DFT results

Formula & Space group & Method & Result & experiment \\
\hline
PtIr2TeSe5 & Pnma & r2SCAN meta-GGA & D_calc 9.21 g/cc; decomposition energy (negative if stable) 25 meV/atom; cohesive energy per atom 4.27 eV atom⁻¹ & - \\
tetragonal Pd3Cu2O5 & P42/m, No. 84 & r2SCAN+U & D_calc 7.41 g/cc; decomposition energy (negative if stable) 14 meV/atom & - \\
monoclinic Zn2CdBeP4 & Pc, No. 7 & r2SCAN meta-GGA & D_calc 4.53 g/cc; decomposition energy (negative if stable) 133 meV/atom; cohesive energy per atom 2.84 eV atom⁻¹ & - \\
orthorhombic VBO4 & C2221, No. 20 & r2SCAN+U & D_calc 2.55 g/cc; decomposition energy (negative if stable) 21 meV/atom & - \\
rhombohedral Ti4B4CN & R-3m, No. 166 & r2SCAN meta-GGA & D_calc 4.77 g/cc; decomposition energy (negative if stable) 63 meV/atom; cohesive energy per atom 6.80 eV atom⁻¹; DOS at the Fermi level 0.27 per eV per atom & - \\
monoclinic V2FeO6 & P21/c, No. 14 & r2SCAN+U & D_calc 3.36 g/cc; decomposition energy (negative if stable) 25 meV/atom & - \\
monoclinic YBaRbSe3 & C2/m, No. 12 & r2SCAN meta-GGA & D_calc 4.66 g/cc; decomposition energy (negative if stable) 48 meV/atom; cohesive energy per atom 4.52 eV atom⁻¹ & - \\
tetragonal MgO2 (magnesium peroxide) & I4/mcm, No. 140 & r2SCAN meta-GGA & D_calc 3.62 g/cc; decomposition energy (negative if stable) 343 meV/atom; cohesive energy per atom 4.11 eV atom⁻¹ & MgO2 (Pa-3): density 3.3 g/cm³, cohesive energy 303.6 kcal/mol, or 4.388 eV per atom (single crystal, atomization enthalpy at 298.15 K) \\
monoclinic W2LaTlO8 & C2/c, No. 15 & r2SCAN+rVV10 & D_calc 8.18 g/cc; decomposition energy (negative if stable) -24 meV/atom; cohesive energy per atom 6.46 eV atom⁻¹ & - \\
TaON & I41md & r2SCAN meta-GGA & D_calc 8.93 g/cc; decomposition energy (negative if stable) 75 meV/atom; cohesive energy per atom 7.27 eV atom⁻¹ & - \\
orthorhombic SnGa2ZnN4 & Pmn21, No. 31 & r2SCAN meta-GGA & D_calc 6.37 g/cc; cohesive energy per atom 4.06 eV atom⁻¹ & - \\
triclinic ordered Mg0.25Hg0.75As4 & P-1, No. 2 & r2SCAN meta-GGA & D_calc 6.01 g/cc; cohesive energy per atom 2.48 eV atom⁻¹ & - \\
Na3MgP & P-3m1 & r2SCAN meta-GGA & D_calc 1.35 g/cc; decomposition energy (negative if stable) 84 meV/atom; cohesive energy per atom 2.04 eV atom⁻¹; DOS at the Fermi level 0.24 per eV per atom & - \\
hexagonal ScMo3O8H & P63mc, No. 186 & r2SCAN+U & D_calc 5.30 g/cc; decomposition energy (negative if stable) 165 meV/atom & - \\
cubic W3Zn2O8 & P213, No. 198 & r2SCAN+U & D_calc 8.81 g/cc; decomposition energy (negative if stable) 117 meV/atom & - \\
Cu37In3Ga6Si6 & R3m & r2SCAN meta-GGA & D_calc 8.36 g/cc; decomposition energy (negative if stable) 52 meV/atom; cohesive energy per atom 3.82 eV atom⁻¹; DOS at the Fermi level 0.16 per eV per atom & - \\
triclinic TaCu5O6 & P-1, No. 2 & r2SCAN+U & D_calc 6.84 g/cc; decomposition energy (negative if stable) 52 meV/atom & - \\
tetragonal Au2Ag3Sb & P4/mmm, No. 123 & r2SCAN+rVV10 & D_calc 12.38 g/cc; cohesive energy per atom 3.27 eV atom⁻¹; DOS at the Fermi level 0.273 per eV per atom & - \\
titanium dioxide-B & - & r2SCAN meta-GGA & D_calc 3.72 g/cc; decomposition energy (negative if stable) -149 meV/atom; cohesive energy per atom 6.78 eV atom⁻¹ & density 3.73 g/cm³ (TiO2(B), monoclinic); TiO2 (rutile, P42/mnm): cohesive energy 458 kcal/mol \\
garnet-type Sm3Li3Te2O12 & - & r2SCANh & D_calc 6.36 g/cc; decomposition energy (negative if stable) -44 meV/atom & - \\
monoclinic Nb2HfTe9 & P21/m, No. 11 & vdW-DF-cx & D_calc 7.76 g/cc; decomposition energy (negative if stable) 38 meV/atom; DOS at the Fermi level 0.34 per eV per atom & - \\
rhombohedral BeZnTe2 & R3m, No. 160 & r2SCAN+rVV10 & D_calc 5.42 g/cc; decomposition energy (negative if stable) 28 meV/atom; cohesive energy per atom 3.11 eV atom⁻¹ & - \\
ScIn4S6 & C2/m & DFT (PBEsol) & D_calc 4.74 g/cc; decomposition energy (negative if stable) 73 meV/atom; DOS at the Fermi level 0.21 per eV per atom & - \\
orthorhombic MnCaSiS4 & I222, No. 23 & r2SCAN meta-GGA & D_calc 2.67 g/cc; decomposition energy (negative if stable) 58 meV/atom; cohesive energy per atom 4.43 eV atom⁻¹ & - \\
trigonal SiTe (silicon monotelluride) & P-3m1, No. 164 & r2SCAN+D4 & D_calc 3.83 g/cc & - \\
rhombohedral CeSbNTe2 & R-3m, No. 166 & r2SCAN meta-GGA & D_calc 6.51 g/cc; decomposition energy (negative if stable) 66 meV/atom; cohesive energy per atom 4.06 eV atom⁻¹ & - \\
orthorhombic Mg2LiSbP & Cmcm, No. 63 & rev-vdW-DF2 & D_calc 3.05 g/cc; decomposition energy (negative if stable) 89 meV/atom; DOS at the Fermi level 0.09 per eV per atom & - \\
CdAlGe3Si3AsS & Cm & r2SCAN meta-GGA & D_calc 4.09 g/cc; decomposition energy (negative if stable) 85 meV/atom; cohesive energy per atom 3.82 eV atom⁻¹ & - \\
monoclinic NbO2I & Cm, No. 8 & r2SCAN+rVV10 & D_calc 4.79 g/cc; decomposition energy (negative if stable) 217 meV/atom; cohesive energy per atom 5.50 eV atom⁻¹ & - \\
ScB3C3 & P-62m & r2SCAN meta-GGA & D_calc 2.62 g/cc; decomposition energy (negative if stable) 48 meV/atom; cohesive energy per atom 6.85 eV atom⁻¹ & - \\
orthorhombic IrTa & Pmma, No. 51 & r2SCAN meta-GGA & D_calc 19.55 g/cc; decomposition energy (negative if stable) 10 meV/atom; cohesive energy per atom 8.18 eV atom⁻¹; DOS at the Fermi level 0.71 per eV per atom & - \\
rhombohedral Al12Fe7WSi10 & R3, No. 146 & r2SCAN meta-GGA & D_calc 4.79 g/cc; decomposition energy (negative if stable) 249 meV/atom; cohesive energy per atom 4.35 eV atom⁻¹; DOS at the Fermi level 0.12 per eV per atom & - \\